## ZnPd(CN)₄ in I-4m2, No. 119
r²SCAN results
theoretical bandgap: 3.35 eV